Calculated properties

Within SevenNet-0+D3(BJ) (machine-learned potential), HfZr2TiO8 in #3 (ordered, space group P2, 25% unlike pairs) is found to have an energy measured from that of the C222 ordering with an unlike-pair fraction of 100% of 0.520 meV atom⁻¹.